First-principles data

| crystal | space group | method | shear modulus [GPa] | Young's modulus [GPa] | experiment |
|---|---|---|---|---|---|
| CoAl3O6 | R3 | DFT (r2SCAN) | 164 | 405 | - |
| trigonal Ga5Ni4Sn | No. 156 | DFT (r2SCAN) | 70 | 178 | - |
| HfZr2Ga5Bi2 | I4/mmm | DFT (r2SCAN) | 54 | 135 | - |
| tetragonal AlO4Ta | No. 109 | DFT (r2SCAN) | 129 | 328 | - |
| orthorhombic LiN3Si2 | No. 36 | DFT (r2SCAN) | 132 | 314 | - |
| Mg3Al2O6 | C2/m | DFT (r2SCAN) | 128 | 306 | - |
| monoclinic AcBO3 | No. 11 | DFT (r2SCAN) | 43 | 113 | - |
| alpha-quartz GeO2 | No. 152 | r²SCAN+rVV10 | 27 | 67 | GeO2 (amorphous): shear modulus 18 GPa; GeO2 (amorphous, vitreous): Young's modulus 43.3 GPa (298 K) |